First-principles data

compound; case; method; remark; Bader charge of the reacting H atom at the transition state [e]; Bader charge of the reacting Zr atom at the transition state [e]
low-cristobalite SiO₂(101) carrying 4.9 NH₂ per 100 Å²; reaction N-H* + ZrCp(NMe2)3 → N-Zr(C5H5)(NMe2)2* + HNMe2 (first ligand exchange), simulation cell of area 1.63 nm²; r2SCAN+rVV10; "the surface is metastable, as it has a lower form; charges from the smooth valence density"; 0.49; 2.32